Crystal	Symmetry	Functional	Remark	ΔE_f [eV per atom]
BaCa2RuFe2O9	P3m1	OFR2	doubtful: it includes the strain energy of another functional's geometry	-2.01
Ag8Cu	P-1	PET-MAD-S 1.6 (machine-learned potential)	-	0.04